Simulation summary

Within GW (G₀W₀@HSE06), MgIn2SnAs4 (I-42m) is found to have a theoretical minimum direct band gap of 1.042 eV. Within DD-RSH-CAM, InGa5As6 (P31m) (+3% uniaxial strain along [11-20]) is found to have a theoretical minimum direct band gap of 0.805 eV. Within DFT-PBEsol, sodium tetrathiotantalate (P-43m) is found to have a theoretical minimum direct band gap of 3.380 eV. Within DD-RSH-CAM, Na2CdZn3AlGaS8 (P1) (on the lattice of Ag2CdZn3AlGaS8) is found to have a theoretical minimum direct band gap of 4.567 eV. Within BLYP, BeCd3Se2Te2 (Pmm2) is found to have a theoretical minimum direct band gap of 0.671 eV. H2GaCl5 (P1) was studied in HSE06+D3(BJ), where its theoretical minimum direct band gap equals 5.869 eV. Ba3Ca2SnS6 (C2) (on the lattice of Ba3Pb2SnS6) was studied in DD-r2SCANH, where its theoretical minimum direct band gap equals 3.575 eV. Al3NPAs (P3m1) (at 16 GPa) was studied in r2SCAN0, where its theoretical minimum direct band gap equals 1.259 eV. KInS (P21/m) (+3% biaxial strain in the (001) plane) was studied in HISS+SOC, where its theoretical minimum direct band gap equals 2.081 eV. LiAgIn2S4 (I-4) was studied in hybrid DFT (HSE06), where its theoretical minimum direct band gap equals 2.405 eV. AgLiCdO2 (C2/m) (on the lattice of NaLiCdO2) was studied in hybrid DFT (HSE06), where its theoretical minimum direct band gap equals 1.319 eV. Within TPSSh, Br2ICl (C2/m) (+1.5% biaxial strain in the (001) plane) is found to have a theoretical minimum direct band gap of 2.109 eV. Within r2SCAN0, hexagonal lanthana (-1.5% uniaxial strain along [1-100]) is found to have a theoretical minimum direct band gap of 6.489 eV, an energy relative to the unstrained structure of 1.111 meV per atom and a tension-positive uniaxial stress of -1.722 GPa. Experimentally, La2O3 (C-form, Ia-3) has an optical gap of 5.6 eV (film, onset of strong absorption, UV absorption edge). CdAgRhH6 (F-43m) was studied in LMBJ, where its theoretical minimum direct band gap equals 3.730 eV. Within DD-r2SCANH+SOC, HgZnSi2P4 (I-4) is found to have a theoretical minimum direct band gap of 2.268 eV. Within PBEsol+SOC, GaAl2P3 (I-4m2) (+1.2% uniaxial strain along [001]) is found to have a theoretical minimum direct band gap of 1.759 eV. Within r2SCANh, Pb5SSeTe3 (R3m) is found to have a theoretical minimum direct band gap of 1.766 eV. Within DFT (r2SCAN), LiVOsGe (F-43m) is found to have a theoretical minimum direct band gap of 1.127 eV. Cs2MgI2Cl2 (I4/mmm) (-2.25% uniaxial strain along [100], other dimensions held) was studied in DFT (LDA), where its theoretical minimum direct band gap equals 3.247 eV. LiHfPtAl (F-43m) (on the lattice of LiHfPtIn) was studied in DFT (r2SCAN), where its theoretical minimum direct band gap equals 1.997 eV. SrPH (R3m) was studied in PBEsol+D3, where its theoretical minimum direct band gap equals 1.524 eV. LuHAt2 (P63/mmc) was studied in DSH, where its theoretical minimum direct band gap equals 4.190 eV. Within HSE12s, Tl2MoO2S2 (C2/c) (on the lattice of K2MoO2S2) is found to have a theoretical minimum direct band gap of 2.772 eV. Within DFT (r2SCAN), SnSi2 (P3m1) (+1.2% biaxial strain in the (0001) plane) is found to have a theoretical minimum direct band gap of 0.252 eV.